When an ultrathin sheet of Ge2ZrF8 (space group C2/m, monoclinic) (3-layer slab) is calculated with rVV10, the ionization potential (IP) is 7.25 eV.